First-principles data

Formula & Symmetry & Case & Method & Remark & Result \\
\hline
hexagonal PaOs3B & P-6m2 & (10-11) surface & r2SCAN+rVV10 & - & surface energy 2.26 J/m2 \\
tetragonal Mn6AlSi & P4/mmm & (100) surface & r2SCAN & - & surface energy 1.98 J/m2 \\
monoclinic K2InAlSn4 & Cc & (111) surface & r2SCAN+rVV10 & may be polar & surface energy 0.62 J/m2 \\
rhombohedral MoZnAs2 & R3m & - & HSE06 & - & magnetic moment 0.00 μB/atom \\